First-principles data

Q: What does ωB97X-D3(BJ) give for gaseous ReI3⁺ (quartet, cation of: rhenium triiodide)?
A: The Re-I distance (center to ligand) is 2.465 Å and the I-Re-I angle is 120 degrees.